Calculations on C2Cr3N2Ni3 [#8] with SevenNet-0 (machine-learned potential) (remark: doubtful: the cell and its end members may not have kept one structure) yield an alloy formation enthalpy from the Cmcm parent compounds Cr3CN and Ni3CN of -125.7 meV atom⁻¹.